Calculated properties

r²SCAN+rVV10 gives AlSe2Zr2 (I4/mmm) a formation energy from the elements of -0.98 eV/atom. r2SCAN predicts that Nb3Se4 (P6_3/m) has a bulk modulus B0 of 77 GPa.